Compound & Space group & Case & Theory & Bader charge of the Bi atom (defect charge 0) [e] \\
\hline
Ga3AlP4 & P-43m & Bi on P's site, an ordered alloy & r²SCAN & -0.75 \\